r2SCAN+rVV10 predicts that the rock-salt NbN(100)/RbLaS2(10-14) interface (remark: this method failed a lab check: work of separation) has a W<sub>sep</sub> of 0.77 J/m^2.

r2SCAN+rVV10 gives TiAl(101)/fluorite-structured NiSi<sub>2</sub>(111) a metal–substrate distance of 2.02 Å.

r2SCAN with HSE06 band edges gives AlFe deposited on a-ZrO<sub>2</sub> (remark: a learned potential made the glass; doubtful) a Φ<sub>Bp</sub> of 4.191 eV.

r2SCAN meta-GGA gives WSi2 on AlSb(001) an areal energy density of the interface of 2.15 J/m^2.

r2SCAN+rVV10 gives cubic TiIr<sub>3</sub>(110) with an orthorhombic V<sub>6</sub>Si<sub>5</sub>(110) overlayer a W<sub>sep</sub> of 5.36 J/m^2, a minimum distance across the interface d<sub>min</sub> of 2.34 Å and a ΔΦ (V<sub>6</sub>Si<sub>5</sub> relative to TiIr<sub>3</sub>) of 0.13 eV.

r2SCAN with HSE06 band edges gives C49-TiSi2 on 6H-SiC(000-1) (remark: this method failed its lab check) a Φ<sub>Bn</sub> of 1.21 eV and a Φ<sub>Bp</sub> of 1.70 eV.

HSE06 hybrid DFT gives Ge-doped TaSi<sub>2</sub>(10-10)/Si(001) interface (Ge on Si site) (1.12×10¹⁴ per cm²) (remark: an idealized interface; the same calculation in r2SCAN failed its lab check) an electron barrier change due to interface doping, Φ<sub>Bn</sub>(doped) − Φ<sub>Bn</sub>(clean) of -0.01 eV.

r2SCAN+rVV10 with HSE06 band edges gives Pnma CaH2(001) on Imma NiFe2O4(011) [spinel (111)] a ΔE<sub>v</sub> (CaH<sub>2</sub> relative to NiFe<sub>2</sub>O<sub>4</sub>) of 0.13 eV and a ΔE<sub>c</sub> (CaH<sub>2</sub> relative to NiFe<sub>2</sub>O<sub>4</sub>) of 1.74 eV.

HSE06 hybrid DFT predicts that F-43m GaP(100) on F-43m AlP(100), fit 2 has a ΔE<sub>v</sub> (GaP relative to AlP) of 0.60 eV. In the lab, the interface of AlP with GaP (zincblende) shows a valence band offset of 0.55 eV (GaP's edge is the higher).

a dielectric-dependent hybrid with spin–orbit coupling gives the interface of LaAl<sub>x</sub>Lu<sub>1−x</sub>O<sub>3</sub> (x = 0.5) with SrTiO<sub>3</sub> on a (001) SrTiO<sub>3</sub> substrate a ΔE<sub>v</sub> (LaAl<sub>0.5</sub>Lu<sub>0.5</sub>O<sub>3</sub> relative to SrTiO<sub>3</sub>) of -0.135 eV, a theoretical bandgap of LaAl<sub>0.5</sub>Lu<sub>0.5</sub>O<sub>3</sub> of 6.658 eV and a theoretical bandgap of SrTiO<sub>3</sub> of 3.447 eV.

dielectric-dependent PBE0 predicts that amorphous Ga2O3 on GaN (remark: a learned potential made the glass) has a theoretical band gap of the dielectric of 4.686 eV.

r2SCAN+rVV10 predicts that cubic ZrB<sub>12</sub>(111) with an orthorhombic Cu<sub>3</sub>Ge(100) overlayer has a W<sub>sep</sub> of 3.28 J/m^2, a minimum distance across the interface d<sub>min</sub> of 2.14 Å and a ΔΦ (Cu<sub>3</sub>Ge relative to ZrB<sub>12</sub>) of -0.46 eV.

HSE06 hybrid DFT gives the tetragonal ZnSiAs<sub>2</sub>(110)/cubic AlP(110) heterojunction (remark: not checked against measurements) a ΔE<sub>v</sub> (ZnSiAs<sub>2</sub> relative to AlP) of 0.96 eV and a ΔE<sub>c</sub> (ZnSiAs<sub>2</sub> relative to AlP) of 0.39 eV.

r2SCAN+rVV10 with HSE06 band edges predicts that the β-Mg<sub>2</sub>V<sub>2</sub>O<sub>7</sub>(001)/cubic PbS(110) heterojunction has a ΔE<sub>v</sub> (Mg<sub>2</sub>V<sub>2</sub>O<sub>7</sub> relative to PbS) of -3.58 eV.

r2SCAN+rVV10 predicts that Al(111)/scheelite-structured PbWO<sub>4</sub>(101) (remark: this method failed its lab check) has a W<sub>sep</sub> of 0.58 J/m^2, a work of adhesion W<sub>ad</sub> (at most 2γ_metal) of 0.58 J/m^2 and an equilibrium wetting angle θ<sub>eq</sub> of 116 degrees.

r2SCAN with HSE06 band edges predicts that SrSi on β-Ga<sub>2</sub>O<sub>3</sub>(010) (remark: this method failed its lab check) has a Φ<sub>Bn</sub> of 0.35 eV and a Φ<sub>Bp</sub> of 3.84 eV.

r2SCAN+rVV10 predicts that monoclinic SrSiO<sub>3</sub>(10-1) with a tetragonal TaTe<sub>4</sub>(100) overlayer has a minimum distance across the interface d<sub>min</sub> of 2.37 Å and an interface dipole of 0.51 eV.

HSE06 with spin–orbit coupling predicts that the interface of Al<sub>x</sub>Ga<sub>1−x</sub>As (x = 0.1875) with GaAs on a (001) Al<sub>0.1875</sub>Ga<sub>0.8125</sub>As substrate has a ΔE<sub>c</sub> (GaAs relative to Al<sub>0.1875</sub>Ga<sub>0.8125</sub>As) of -0.119 eV, a ΔE<sub>v</sub> (Al<sub>0.1875</sub>Ga<sub>0.8125</sub>As relative to GaAs) of -0.115 eV, a theoretical bandgap of Al<sub>0.1875</sub>Ga<sub>0.8125</sub>As of 1.532 eV and a theoretical bandgap of GaAs of 1.297 eV.

HSE06 with spin–orbit coupling predicts that the interface of GaAs with In<sub>0.3125</sub>Ga<sub>0.6875</sub>As<sub>0.5</sub>P<sub>0.5</sub> on a (001) GaAs substrate has a ΔE<sub>c</sub> (In<sub>0.3125</sub>Ga<sub>0.6875</sub>As<sub>0.5</sub>P<sub>0.5</sub> relative to GaAs) of -0.003 eV, a ΔE<sub>v</sub> (GaAs relative to In<sub>0.3125</sub>Ga<sub>0.6875</sub>As<sub>0.5</sub>P<sub>0.5</sub>) of 0.158 eV, a theoretical bandgap of GaAs of 1.304 eV and a theoretical bandgap of In<sub>0.3125</sub>Ga<sub>0.6875</sub>As<sub>0.5</sub>P<sub>0.5</sub> of 1.459 eV.

r2SCAN meta-GGA gives crystalline Ti3AlC4 on amorphous ZrO2 (remark: a learned potential made the glass) a vacuum work function of the separated metal slab of 4.378 eV and a rigid work of separation of 4.030 J/m^2.

r2SCAN+rVV10 with HSE06 band edges gives the tetragonal BaMoO<sub>4</sub>(001)/cubic Ge(100) heterojunction a ΔE<sub>v</sub> (BaMoO<sub>4</sub> relative to Ge) of -4.82 eV and a ΔE<sub>c</sub> (BaMoO<sub>4</sub> relative to Ge) of 0.03 eV.

r2SCAN+rVV10 predicts that Hf(0001)/HfO<sub>2</sub>(101) (tetragonal zirconia type) (remark: this method failed a lab check: a work of adhesion's change between two substrates) has a W<sub>sep</sub> of 2.28 J/m^2, a work of adhesion W<sub>ad</sub> (at most 2γ_metal) of 2.28 J/m^2 and an equilibrium wetting angle θ<sub>eq</sub> of 87 degrees.

r2SCAN+rVV10 with HSE06 band edges gives P-3m1 HfTe2(0001) on I4/mmm Ba2SnO4(001) (remark: this method failed a lab check: a barrier's change between two metals on one substrate) a Φ<sub>Bn</sub> of 3.43 eV and a Φ<sub>Bp</sub> of 0.99 eV.

r2SCAN+rVV10 gives rhombohedral Sb<sub>2</sub>Te<sub>3</sub>(0001) with a hexagonal Cr<sub>2</sub>AlC(0001) overlayer (remark: this method failed a lab check: work of separation) a W<sub>sep</sub> of 1.96 J/m^2.